First-principles data

According to DFT-PBEsol, cubic Ti₄N (Pm-3m, no. 221) has a density of electronic states g(E) within roughly 0.4 eV on either side of the Fermi level of 0.978 states/eV per atom. According to hybrid DFT (HSE06), gallium at the germanium position (site 5 of 8) in monoclinic Sn₃Ge₈Si₃ (Cm, no. 8) (substitution level 1/16) has a density of electronic states g(E) within roughly 0.4 eV on either side of the Fermi level of 0.111 states/eV per atom. At the r²SCAN+rVV10 level, Pb substituting for Ag (site 3 of 4) in Pt3Ag2 (P1) (1 in 12) shows a density of electronic states g(E) within roughly 0.4 eV on either side of the Fermi level of 0.699 states/eV per atom. At the MGGAC level, a neutral vacancy on the rhodium sublattice in tetragonal SrRhGeSi₂ (I4mm, no. 107) (periodic cell with 25 atoms) shows a density of electronic states g(E) within roughly 0.4 eV on either side of the Fermi level of 0.341 states/eV per atom. According to SG4, neutral tantalum on the tin site (site 1 of 2) in trigonal TaSn₃S₈ (P-3m1, no. 164) (periodic cell with 36 atoms) has a density of electronic states g(E) within roughly 0.4 eV on either side of the Fermi level of 0.220 states/eV per atom. According to HISS, tetragonal La₂Ir₄InGa₃ (P-4m2, no. 115) has a density of electronic states g(E) within roughly 0.4 eV on either side of the Fermi level of 0.331 states/eV per atom. At the vdW-DF-cx level, Ti3Si5Ge (C2) shows a density of electronic states g(E) within roughly 0.4 eV on either side of the Fermi level of 0.425 states/eV per atom. According to DFT (r2SCAN), orthorhombic VSnS₄ (Imma, no. 74) has a density of electronic states g(E) within roughly 0.4 eV on either side of the Fermi level of 0.440 states/eV per atom, a spin polarization near the Fermi level of 77.41 % and a largest atomic spin magnetic moment of 1.239 Bohr magnetons. According to DFT (r2SCAN), Ga substituting for Al (next to 4 Al and 8 Pt) in Pt4CuAl3 (C2/m) (1 in 12) has a density of electronic states g(E) within roughly 0.4 eV on either side of the Fermi level of 0.224 states/eV per atom. At the r²SCAN-L level, Cr2CuN (Pmmn) (remark: doubtful: the average over energy may be far from the value at the Fermi level itself, and can even change the other way) shows a density of electronic states g(E) within roughly 0.4 eV on either side of the Fermi level of 0.813 states/eV per atom. At the SOGGA level, orthorhombic Ta₈Ga₂AlGeC₄ (Imm2, no. 44) shows a density of electronic states g(E) within roughly 0.4 eV on either side of the Fermi level of 0.380 states/eV per atom. At the r²SCAN+rVV10 level, silver at the palladium position in cubic SrPdP (P2₁3, no. 198) (substitution level 1/8) shows a density of electronic states g(E) within roughly 0.4 eV on either side of the Fermi level of 0.355 states/eV per atom.